Calculated properties

With PBE0-D3(BJ)//ωB97X-D3(BJ), we obtain for the gas-phase reaction HfCpCl3 + SiH3OSiOSiH3 → Hf(SiCl(OSiH3)2)CpCl2 (second reactant: a molecular model of a twofold Si, which is a silylene; surface modeled: silica) (remark: not checked against measurements; another of the model's groups binds in the highest saddle, which may lie too low) a H(TS) − ΣH(isolated starting reactants) at 298 K for step 2 of 2 on the singlet path of -70.3 kJ mol⁻¹.